Fr₂CuAgS₄ (Amm2, orthorhombic)
functional: r2SCAN meta-GGA
ω_max(Γ) of the simulation cell: 387.3 cm-1

Pb2SSe (C2/m)
functional: WC
remark: doubtful: it includes the strain energy of another functional's geometry
formation energy: -0.53 eV atom⁻¹